DFT results

## (1 0 0) tetragonal Li2HgSiSe4 surface (I-42m), film thickness 11.4 Å
DFT (LDA) results
ionization potential: 4.92 eV

## Nb (P63/mmc), (10-10) surface, 14.1 Å film
DFT-HSE06 results
density of states within about 0.2 eV of the Fermi level: 0.705 states/eV per atom

## (1 1 0) orthorhombic MnPt3Cu surface (Cmcm), film thickness 7.6 Å
r²SCAN+rVV10 results
remark: not the ground state
density of states within about 0.2 eV of the Fermi level: 0.633 states/eV per atom
spin polarisation near the Fermi level: 10.06 %
largest spin moment on one atom: 4.329 μB

## (11-20) rhombohedral AgSnBi surface (R-3m), film thickness 4.5 Å
SevenNet-l3i5 (machine-learned potential) results
surface energy: 0.28 J/m²

## tetragonal ScMo2In4 (I4/mmm)
DFT (LDA) results
volume: 19.2 Å³ per atom

## monoclinic Hf4ZrSe10 (C2/m), two-dimensional (2D) nanosheet, 2-layer slab
DFT (LDA) results
ionization potential: 5.74 eV

## orthorhombic Cu5In (Cmmm)
DFT-HSE06 results
density of states within about 0.4 eV of the Fermi level: 0.245 states/eV per atom

## cubic TiFeNiAl (F-43m), V(Fe)[0], 32-atom cell, chemical potentials of the pure elements
DFT-r2SCAN results
remark: doubtful
formation energy: 0.32 eV

## CdI2-type SnSe2
PBE0 results
theoretical widest gap near the Fermi level: 2.168 eV
theoretical gap between filled and empty levels: 2.168 eV
expt.: band gap = 1.02 eV

## monoclinic Sn3Ge2S2Se8 (Cm), two-dimensional (2D) nanosheet, layer number N = 1
TASK results
remark: doubtful
electron affinity: 5.20 eV

## tetragonal ZrRuPdGa (I-4m2), V(Ru)[0], simulation box of 32 atoms
r²SCAN-L results
density of states within about 0.4 eV of the Fermi level: 0.415 states/eV per atom

## Li2NiO2, film, in (0001) orientation,, thickness: approx. 10 Å
OFR2 results
ionization potential: 2.54 eV

## (0 1 0) monoclinic PdAu6In2 surface (C2/m), film thickness 6.2 Å
DFT-PBEsol results
work function: 4.84 eV

## (0 0 1) orthorhombic MgNb2S4 surface (Pnnm), film thickness 8.4 Å
DFT-HSE06 results
theoretical smallest direct gap: 0.559 eV

## Ag2CrO2 (P-3m1), (10-10) surface, 10.1 Å film
PBEsol+U results
work function: 4.84 eV

## trigonal RaCo2F6 (P-31m), Li(i)[0], simulation box of 27 atoms
DFT-PBEsol results
net spin moment of the cell: 17 μB
largest spin moment on one atom: 2.559 μB